Simulation summary

monoclinic intermetallic Ga$_{8}$Al$_{3}$ in C2/m; DFT (PBEsol); mean atomic volume 17.2 Å^3/atom
orthorhombic intermetallic BaAu$_{3}$In$_{3}$ in Pmmn; hybrid DFT (HSE06); mean atomic volume 24.4 Å^3/atom